{"compound": "BaMnO2", "space_group": "P21/c", "method": "r²SCAN+U", "density ρ [g/cm³]": 5.58, "energy above the convex hull of competing phases [meV atom⁻¹]": 84}
{"compound": "Ca4Ni5Si10", "space_group": "Immm", "method": "DFT (r2SCAN)", "density ρ [g/cm³]": 4.01, "energy above the convex hull of competing phases [meV atom⁻¹]": 1, "cohesive energy of the solid [eV atom⁻¹]": 4.70, "N(E_F) [per eV per atom]": 0.33}
{"compound": "orthorhombic RbNiCrF₆", "space_group": "Imma, No. 74", "method": "r²SCAN+U", "density ρ [g/cm³]": 3.86, "energy above the convex hull of competing phases [meV atom⁻¹]": -14}
{"compound": "B1 silicon carbide", "expt.": "SiC (4H, P63mc): density 3.2 g/cm³; SiC (phase not stated): cohesive energy 6.34 eV per atom (bulk 3D crystal)", "method": "DFT (r2SCAN)", "density ρ [g/cm³]": 4.08, "energy above the convex hull of competing phases [meV atom⁻¹]": 825, "cohesive energy of the solid [eV atom⁻¹]": 5.62, "N(E_F) [per eV per atom]": 0.12}